Formula  System  Theory  Remark  0 K thermochemical limit for the reaction [eV]
gas-phase ion-pair formation e⁻ + AlMe2(acac) → AlMe2⁺ + acac⁻ + e⁻  acac: acetylacetonato  ωB97M-V//ωB97X-D3(BJ)  not checked against measurements  9.27
the gas-phase dissociative ionization e⁻ + ZrCl3(OSiH3) → ZrCl3⁺ + SiH3O + 2 e⁻  -  B2GP-PLYP-D3(BJ)//ωB97X-D3(BJ)  not checked against measurements  13.68
the gas-phase dissociative ionization e⁻ + HfF4(NH3) → HfF4 + NH3⁺ + 2 e⁻  -  B2GP-PLYP-D3(BJ)//ωB97X-D3(BJ)  not checked against measurements  11.11
gas-phase dissociative electron attachment e⁻ + ZnMe(OiPr) → Zn(OiPr)⁻ + CH3  -  PBE0-D3(BJ)//ωB97X-D3(BJ)  not checked against measurements  1.48
gas-phase electron-impact dissociative ionization WCl₅(OH) + e⁻ → Cl⁺ + WCl₄(OH) + 2e⁻  -  PBE0-D3(BJ)//ωB97X-D3(BJ)  not checked against measurements  15.13
gas-phase dissociative ionization e⁻ + HfCp2Me → HfCp2 + CH3⁺ + 2 e⁻  -  PBE0-D3(BJ)//ωB97X-D3(BJ)  not checked against measurements; a ground state's spin is unsure  13.09
gas-phase dissociative electron attachment e⁻ + AgCl(CNMe) → Ag(CNMe) + Cl⁻  CNMe: methyl isocyanide  CCSD(T)//ωB97X-D3(BJ)  not checked against measurements  1.02
reaction C₂F₃Cl(g) + e⁻ → CFClCF⁺(g) + F(g) + 2e⁻  parent molecule: chlorotrifluoroethylene  CCSD(T)//ωB97X-D3(BJ)  a ground state's spin is unsure  15.24
gas-phase dissociative ionization e⁻ + Zr(vinyl)Cl3 → ZrCl3⁺ + C2H3 + 2 e⁻  -  CCSD(T)//ωB97X-D3(BJ)  not checked against measurements  11.28
Co(CO)₄⁻ formation through loss of neutral SiCl₃ in DEA to gaseous Co(SiCl₃)(CO)₄  -  PBE0-D3(BJ)//ωB97X-D3(BJ)  not checked against measurements; the double hybrid and the other functionals disagree  -0.09
gas-phase DEA channel AlBr₃(CO) + e⁻ → AlBr₂(CO)⁻ (as loosely bound fragments) + Br  -  r2SCAN-D4//ωB97X-D3(BJ)  not checked against measurements  2.35
gas-phase DEA reaction GeCl(NH₂) + e⁻ → Ge(NH₂)⁻ + Cl  -  ωB97M-V//ωB97X-D3(BJ)  not checked against measurements  4.04
gas-phase dissociative electron attachment e⁻ + Ir(EtCp)(CO) → Ir(CO) + EtCp⁻  -  PBE0-D3(BJ)//ωB97X-D3(BJ)  not checked against measurements; a ground state's spin is unsure  1.63
the gas-phase dissociative ionization e⁻ + SnMeCl2 → SnMeCl⁺ + Cl + 2 e⁻  -  PBE0-D3(BJ)//ωB97X-D3(BJ)  not checked against measurements  11.02
gas-phase dissociative electron attachment e⁻ + SnMe3(NHMe) → SnMe2(NHMe) + CH3⁻  -  r2SCAN-D4//ωB97X-D3(BJ)  not checked against measurements  2.62
gas-phase dissociative ionization e⁻ + GaH3(NCMe) → GaH2(NCMe)⁺ + H + 2 e⁻  NCMe: acetonitrile  r2SCAN-D4//ωB97X-D3(BJ)  not checked against measurements  8.81
Pt(CO)(OH₂)⁻ formation from gaseous Pt(CO)₂(OH₂) by electron-induced dipolar dissociation with loss of CO⁺  -  PBE0-D3(BJ)//ωB97X-D3(BJ)  not checked against measurements  14.48
gas-phase DEA reaction SnF₂Br₂ + e⁻ → SnFBr₂⁻ + F  -  r2SCAN-D4//ωB97X-D3(BJ)  not checked against measurements  0.56
gas-phase ion-pair formation e⁻ + InH(NMe2) → In(NMe2)⁺ + H⁻ + e⁻  -  ωB97M-V//ωB97X-D3(BJ)  not checked against measurements  7.20
gas-phase electron-impact dissociative ionization HfCl₂I + e⁻ → Cl⁺ + HfClI + 2e⁻  -  CCSD(T)//ωB97X-D3(BJ)  not checked against measurements  18.03
gas-phase dissociative ionization e⁻ + mmp → Me2CO + CH2OMe⁺ + 2 e⁻  parent molecule: 1-methoxy-2-methyl-2-propoxyl radical  CCSD(T)//ωB97X-D3(BJ)  not checked against measurements  6.92
gas-phase dissociative electron attachment e⁻ + HfF3(NMe2) → HfF3⁻ + NMe2  -  B2GP-PLYP-D3(BJ)//ωB97X-D3(BJ)  not checked against measurements  2.96
gas-phase dissociative electron attachment e⁻ + VMe3 → VMe2 + CH3⁻  -  PBE0-D3(BJ)//ωB97X-D3(BJ)  not checked against measurements  2.31
gas-phase dissociative electron attachment e⁻ + tBu-amd → CH3CNC(CH3)3⁻ + NtBu  parent molecule: the neutral radical of the N,N'-di-tert-butylacetamidinato ligand  B2GP-PLYP-D3(BJ)//ωB97X-D3(BJ)  not checked against measurements  2.43